PBEsol predicts that Cu$_{2}$O (Pn-3m) has a calculated widest band gap in the vicinity of the Fermi level of 0.561 eV and a calculated ε(lowest unoccupied) − ε(highest occupied) of 0.561 eV. Measurements on it find a band gap of 2.1 eV (298 K).
HSE06 gives neutral $\mathrm{Zr_{i}}$ in Zr$_{2}$CuNaF$_{11}$ (P-1) (30-site supercell) a calculated widest band gap in the vicinity of the Fermi level of 2.834 eV, a calculated ε(lowest unoccupied) − ε(highest occupied) of 2.834 eV, a total spin magnetic moment of the cell of 0.000 μ_B and a largest atomic spin magnetic moment of 0.000 μ_B.
r2SCAN+SOC gives a neutral Au-on-Sn antisite (site 2 of 3) in AuCu5Sn3Bi3 (P3m1) (36-atom cell, from the pure elements) (remark: doubtful: it includes the strain energy of another functional's geometry) an E$_{f}$ of 0.36 eV.
r2SCAN+D3(BJ) predicts that Mo$_{4}$TaCN$_{4}$ (P3m1) has a density of states within about 0.4 eV of the Fermi energy of 0.391 states/eV per atom.